DFT results

Calculations on TiGeO4 (P21/c) with r²SCAN yield an energy relative to the I-4m2 structure of -13.33 meV/atom.